Crystal & System & Method & Remark & Result \\
\hline
Cu(111) (clean surface) & reaction [C2H4S2]H* + HfCl4 → [C2H4S2]HfCl3* + HCl at a full inhibitor layer of 1,2-ethanedithiol (bound by ethanedithiol → C2H5S2* + ½ H2; 6.1 per nm²), lateral cell area 1.48 nm², under 10 Pa of gas & transition-state theory on optB88-vdW//r2SCAN+rVV10 & not checked against measurements; an unconfirmed saddle; with estimated vibrations & Arrhenius activation energy of the reaction from the adsorbed state (250 °C) 0.86 eV; log10 of the rate constant of the reaction from the adsorbed state in s⁻¹ (250 °C) 4.8; log10 of the reverse rate constant in s⁻¹ (250 °C) 10.5; log10 of the reaction probability per collision (250 °C) -4.8 \\
pristine TiN(100) & reaction Mo(CO)6 → Mo(CO)5* + CO* at a full inhibitor layer of 1,3-dimethylimidazol-2-ylidene (bound by IMe → C5H7N2* + ½ H2; 3.4 per nm²), less one molecule per cell,, 1.78 nm² surface unit cell & rev-vdW-DF2//r2SCAN+rVV10 & not checked against measurements & reaction energy (from the separated reactants to the adsorbed products) -0.57 eV \\
amorphous HfO$_2$ with 6.7 OH/nm² & Ge2H6 adsorbed, 1.19 nm² surface unit cell & optB88-vdW//r2SCAN+rVV10 & not checked against measurements; one patch of a glass that a learned potential made & molecular adsorption energy (negative if bound) -0.69 eV \\
W(110) (clean surface) & reaction Mo(cht)(CO)3 → Mo(cht)(CO)2* + CO* (Mo(cht)(CO)3 = tricarbonyl(cycloheptatriene)molybdenum) at a full inhibitor layer of ethanol (bound by EtOH → C2H5O* + ½ H2; 6.7 per nm²), less one molecule per cell,, 1.48 nm² surface unit cell & rev-vdW-DF2//r2SCAN+rVV10 & not checked against measurements; a higher saddle may lie on the way; a spectator ligand has slipped on or left its metal; from a constrained structure, not a true saddle; the reference layer relaxed to a lower form & transition-state energy (relative to the separated reactants) 2.15 eV; activation barrier (from the adsorbed state) 2.48 eV; shift of the transition-state energy by the inhibitor (inhibited less uninhibited surface, each at its best site) 7.37 eV \\